Computed values

HSE06 run on diffusion of the B interstitial or interstitialcy along the Σ3 (111)[1-10] symmetric tilt grain boundary in diamond-cubic Si, charge 0 (remark: not checked against measurements; a filled level lies in the conduction band, so the defect's own charge may not be the cell's) finished: segregation energy relative to the same defect in bulk Si (negative = favorable) = -0.33 eV